First-principles data

According to DD-PBE0 on HSE06 geometries, the vacancy-hafnium pair (V_O–Hf_Si) in α-quartz O₂Si (space group No. 154) (charge +1, spin 1/2, about C1 symmetry, nucleus: O with 2 Si at 1.59 to 1.64 Å, 1.59 Å from the atom with the most spin) (remark: this charge is never the stable one) has an a_iso(¹⁷O) of -54.3 MHz, a uniaxial hyperfine constant b of the oxygen-17 nucleus (A∥ = a + 2b) of -9.61 MHz, a ¹⁷O quadrupole coupling constant of -5.19 MHz and an integrated spin magnetization in the atom's Voronoi volume of 0.063 electrons.

According to DD-PBE0 on HSE06 geometries, manganese substituting for hafnium (Mn_Hf) in monoclinic HfO₂ (charge +1, spin 2, about C1 symmetry, nucleus: O with 3 Hf at 2.14 to 2.19 Å, 2.87 Å from the atom with the most spin) (remark: the ground state is unsure) has an a_iso(¹⁷O) of -11.9 MHz, a uniaxial hyperfine constant b of the oxygen-17 nucleus (A∥ = a + 2b) of -29.1 MHz, a ¹⁷O quadrupole coupling constant of -12.1 MHz and an integrated spin magnetization in the atom's Voronoi volume of 0.739 electrons.